First-principles data

compound & symmetry & case & method & remark & result \\
\hline
Al-doped tetragonal (P42/nmc) ZrO2 with Al on 6.25% of cation sites and compensating vacancies on 1.56% of O sites & - & clamped to the polar phase's (001) plane at -1% biaxial strain, in its own lowest orientation, one quasi-random Zr30Al2O63 cell & HSE06 on r2SCAN+rVV10 geometries & not checked against measurements & calculated electronic band gap (counting any defect levels) 5.4 eV \\
aqueous [Zn(C4H4O5)(H2O)5] complex & - & octahedral, singlet, ligand bound by 1 carboxyl O, protonated at alcohol O; ligand, in any protonation state: L-malate & B3LYP-D4/C-PCM with no outer waters & - & highest ν_harm 3828 cm-1 \\
transition state of carbon in-diffusion at the silicon-terminated PtSi(011) surface & - & axes b < a < c, 1.3 C atoms/nm², between its most stable site on the surface and that up to 2.37 Å deep & rev-vdW-DF2 & the saddle leads to a state with a displaced host atom & largest host-lattice atomic displacement u_max 1.55 Å; E_strain(host) 2.36 eV \\
otherwise clean Si(001)-2×1, with one Ge atom just under the site & - & reaction BH2* → BH* + H* (decomposition of an adsorbed fragment; the group's H moves to a surface Si atom that is three or more bonds from its site, and its B atom bonds to a surface Si atom that is two bonds from its site) at the two atoms of one dimer (Si-BH2 and Si-H), 2.36 nm² cell & r2SCAN+rVV10 & not checked against measurements; the surface rearranged as it relaxed & reaction energy to the product at the most stable site found -0.79 eV \\
isolated Ru adatom on Ru(0001) with 0.25 ML of Cu substituted into the surface layer & - & - & RPBE & not checked against measurements; the added element's arrangement is assumed & hopping diffusion barrier E_hop along the lowest-barrier direction 1.271 eV \\
gas-phase ion-pair formation e⁻ + Al(acac)3 → Al(acac)2⁺ + acac⁻ + e⁻ & - & acac: acetylacetonato & B2GP-PLYP-D3(BJ)//ωB97X-D3(BJ) & not checked against measurements & 0 K thermochemical limit for the reaction 6.33 eV \\
hydroxylated (001) face of monoclinic-phase ZrO2 bearing 7.5 bridging OH groups per square nanometer & - & surface Zr atom (bonded to 7 O; 1.5 Å below the surface's top heavy atom; one of 4 alike) & r2SCAN ΔSCF on r2SCAN+rVV10 geometries & its lab check passed, but had no case like this; its calibration, in a metal, may not carry over; less sure for a transition metal in a compound & Zr 3d5/2 XPS binding energy on the vacuum scale with single-line experimental calibration 186.75 eV \\
a-MoO3 surface (4.1 OH nm⁻²) representing the native oxide of molybdenum & - & HfCl4 adsorbed on a full inhibitor layer of acetic acid (bound by AcOH + OH* → C2H3O2* + H2O; 4.1 per nm²), less one molecule per cell,, 1.46 nm² cell & HSE06-D3(BJ)//r2SCAN+rVV10 & not checked against measurements; a better pose may have been missed; a structure isn't fully relaxed; one patch of a glass that a learned potential made; the reference layer relaxed to a lower form & molecular adsorption energy, E(surface + molecule) − E(surface) − E(molecule) -1.19 eV \\
gas-phase dissociation Ni(EtCp)F → Ni(EtCp) + F & - & - & PBE0-D3(BJ)//ωB97X-D3(BJ) & not checked against measurements & BDE(0 K) 5.23 eV \\
hydroxylated α-Al2O3(0001), with 15.3 bridging OH per nm² & - & reaction O-AlMe2* → O-Al(CH2)* + CH4 (hydrogen transfer between ligands; following O-H* + AlMe3 → O-AlMe2* + CH4; the grafted Al is bonded to one O and one OH of the surface), 1.37 nm² cell & ωB97M-V//r2SCAN+rVV10 & not checked against measurements; a lower path may exist & energy barrier 3.10 eV; reverse barrier height with respect to the products in their adsorbed state 1.21 eV \\
Pb3InZr5 & P6_3/mcm, no. 193 & r2SCAN structure & r2SCAN + SOC & - & a-axis ρ₀λ figure of merit in the constant-mean-free-path approximation 39.4 ×10⁻¹⁶ Ω m²; (ρ₀λ)_c, constant mean free path 15.7 ×10⁻¹⁶ Ω m²; resistivity times electron mean free path (same λ for all states, from the directional mean of the conductivity) 26.2 ×10⁻¹⁶ Ω m² \\
MoSi2 & I4/mmm & free-standing 1.13 nm thick (110) film, 5 atomic layers, with 5.6 N atoms/nm² adsorbed in an ordered layer on the top face, 300 K, current along [1-10] & RPBE on rescaled r2SCAN geometries & not checked against measurements & width-normalized ballistic conductance 3.67 G₀/nm; G_ballistic/A 0.249 ×10¹⁵ S/m²; (G_bal/A)/(G_bal/A)_bulk 2.15; conductivity ratio σ/σ_bulk assuming equal, constant relaxation times 1.03; fraction of the adsorbate-free film's ballistic conductance along the same lattice direction 0.647 \\
Mo_5 cluster on the clean RuAl(110) surface & - & lowest flat-lying form & GGA-PBEsol & - & min. d(Mo–Mo), intracluster 2.28 Å; min. distance to a surface ruthenium atom 2.43 Å; net atomic charge summed over the cluster, Bader method -0.08 e; sum of the Hirshfeld spin moments of the cluster atoms 0.0 μ_B; E_adh, frozen free-cluster reference (positive = bound) 16.81 eV \\
bromellite (BeO) & - & point defect B_{Be}, in its lowest form at each charge & DD-r2SCAN & not checked against measurements & E(−/3−) - E_VBM 9.85 eV; pressure coefficient of ε(-1/-3) − E_V 45 meV/GPa; pressure coefficient of E_C − ε(-1/-3) 6 meV/GPa \\
the gas-phase dissociation WCl4(OH) → WCl4 + OH & - & - & r2SCAN-D4//ωB97X-D3(BJ) & not checked against measurements & BDE(0 K) 3.60 eV \\
W substituting for one Co atom in the top layer of Co/Si-terminated CoSi2(110) & - & - & rev-vdW-DF2 & this method missed its lab check on pure metals; reference state: metastable, as the impurity lies lower away from the site & E_seg (vs. equivalent site 3.8 Å deep, negative when this site is preferred) -0.73 eV \\
an isolated pair of neutral H and Pd atoms & - & lowest electronic state found, relative to the separate atoms & scalar-relativistic CCSD(T) & not checked against measurements & pair interaction energy at an interatomic distance of 0.6 Å 55.67 eV; pair interaction energy at an interatomic distance of 0.7 Å 30.05 eV; pair interaction energy at an interatomic distance of 0.8 Å 16.05 eV; pair interaction energy at an interatomic distance of 0.9 Å 8.042 eV; pair interaction energy at an interatomic distance of 1 Å 3.339 eV; pair interaction energy at an interatomic distance of 1.1 Å 0.563 eV \\
gas-phase protolysis RhCp(CO)2 + CH3OH → Rh(CH3O)(CO)2 + CpH & - & - & PBE0-D3(BJ)//ωB97X-D3(BJ) & the same calculation in ωB97M-V missed its lab check on transition metals' reaction enthalpies & ΔH_rxn at 298 K 175.7 kJ mol⁻¹ \\
an O vacancy with added H near the interface of amorphous SiO2 on amorphous InGaZnO4 & - & 2.2 Å into the amorphous InGaZnO4 from interface 1 & HISS & one site in one model; the glass itself may hold the carrier; the passivant doesn't stay bonded at the defect; includes a wider rearrangement of the stack; its depth differs with its charge; the same calculation in HSE06 missed its lab check & (+3/+1) charge transition level above the VBM of amorphous InGaZnO4 3.30 eV \\
molybdenum thermal ALD on the Mo(110) surface by alternating Mo(CO)6 and N2H4 pulses & - & doses: 10 Pa for 2 s then 100 Pa for 10 s, with 5 s purges & a mean-field microkinetic model on optB88-vdW//rev-vdW-DF2 (worse than guessing on published processes) & this model missed its lab check; the model has no sink for the precursor's carbon, so any that stays limits growth; saturation is unsure, as dense layers rebuild the surface; unlimited, CVD-like growth from an endless supply of gas, with solid C favoured & net growth per cycle (GPC) of Mo at 200 °C 330 atoms/nm² \\
Si(nPr)Cl3 adsorbed on amorphous Si3N4 with 4.3 NH2 and 4.3 NH per nm² & - & coverage 0.86 per nm², intact & r2SCAN+rVV10 & one small patch, and a learned potential made the glass; the surface is metastable, as it has a lower form & shortest nonbonded Cl···H distance between adsorbate Cl and surface H 2.66 Å; largest Si-Cl bond length change upon adsorption 0.013 Å \\
Ni/1T-ZrS2 monolayer with one upper-face S monovacancy (one Ni atom, no substrate) & - & where it lands from below & r2SCAN+rVV10 & this method missed its lab check & height relative to the layer mid-plane (negative below) -1.37 Å \\
amorphous In-Ga-Zn-O (In:Ga:Zn = 1:1:2) & - & H atom (neighbours Ga at 1.55 Å (which has 3 O), Zn at 1.97 Å (4 O); nearest O at 2.44 and 2.79 Å) at an O vacancy holding one H (charge -1; as H on metal; the missing O was bonded to 2 Ga and 1 Zn; nearest metals Ga at 1.6 Å, Zn at 2.0 Å, In at 3.0 Å, Zn at 3.2 Å and Zn at 3.4 Å) & LAK on r2SCAN geometries & such values missed their lab check, which had only other elements; a learned potential made the glass; it may ionize in a larger cell; metals trap two of the electrons, and in HSE06 such forms are almost never as stable as charge +1; includes a lasting rearrangement of the glass & ²H quadrupole coupling constant C_Q 0.083 MHz; electric-field-gradient (EFG) asymmetry η 0.10 \\
GaN (wurtzite), B content 25% of cation sites & - & stress-free, one quasi-random Ga36B12N48 cell, single domain & r2SCAN+rVV10 & not checked against measurements & C11 430 GPa; C12 149 GPa; C13 109 GPa; C33 419 GPa; C44 116 GPa \\
a free-standing (01-12) film of 8 cation layers cut from α (corundum, R-3c) Ga2O3 & - & indexed on a 5.0 × 5.0 × 13.4 Å cell, with 1 H2O taken up on each face per 27 Å² cell & r2SCAN+rVV10 & not checked against measurements & deviation of the cation interplanar spacing d_1,2 from its bulk value (planes indexed from the surface, averaged over the two film surfaces) -0.2 %; deviation of the cation interplanar spacing d_2,3 from its bulk value (planes indexed from the surface, averaged over the two film surfaces) 0.8 %; deviation of the cation interplanar spacing d_3,4 from its bulk value (planes indexed from the surface, averaged over the two film surfaces) -0.5 %; deviation of the cation interplanar spacing d_4,5 from its bulk value (planes indexed from the surface, averaged over the two film surfaces) -0.1 % \\
amorphous In-Ga-Zn oxide (In:Ga:Zn = 5:1:6) & - & Zn atom (bonded to 4 O; 3.30 Å from the defect) at interstitial H (charge +1; as a hydroxyl; nearest metals Zn at 2.2 Å, Zn at 2.3 Å, Zn at 2.4 Å, In at 2.8 Å and In at 2.9 Å) & LAK on r2SCAN geometries & such values missed their lab check; a learned potential made the glass & ⁶⁷Zn NQCC (C_Q) 12.9 MHz \\
gaseous SbFBr⁻ & - & singlet, anion of: bromofluoroantimony & PBE0-D3(BJ)//ωB97X-D3(BJ) & a ground state's spin is unsure & electronic energy of the triplet state with respect to the singlet state -0.03 eV \\
bare Cu2O(111) & - & Cl atom (bonded to Cu of the surface) of the adsorbed product of the step HfCl4 → HfCl3* + Cl*, coverage 0.81 per nm² & r2SCAN on r2SCAN+rVV10 geometries & another termination may be more stable; the surface is metastable, as it has a lower form; the product may have lower forms & Cl Bader charge (ground state) -0.55 e \\
Cu & Fm-3m, no. 225 & pair of substitutional zirconium (replacing copper) and interstitial hydrogen atoms, 108-site supercell, 3.13 Å apart, sharing 3 host neighbours, H beside 6 Cu & r²SCAN & - & closest H-Cu contact 1.84 Å \\
reaction AlH(EtCp)* → AlH* + (EtCp)* on Al/Ir-terminated IrAl(110) & - & - & harmonic transition-state theory on r2SCAN+rVV10//rev-vdW-DF2 & the same calculation in rev-vdW-DF2 missed its lab check on barriers & lg(k_fwd/s⁻¹) at 200 °C 8.1; lg(k_fwd/s⁻¹) at 300 °C 9.1; lg(k_fwd/s⁻¹) at 400 °C 9.7; log₁₀(k_−1/s⁻¹), reverse step, per site with θ = 1 for each reacting adsorbate, T = 300 °C 9.5 \\
GaAuLi2 & F-43m, no. 216 & r2SCAN structure & HSE & - & ρλ at constant λ 8.89 ×10⁻¹⁶ Ω m² \\
NaCl-type ZnO with Mg substituting 16.7% of the cations & - & stress-free, one quasi-random Zn40Mg8O48 cell & r2SCAN+rVV10 & - & unit-cell volume per cation site 19.12 Å3 \\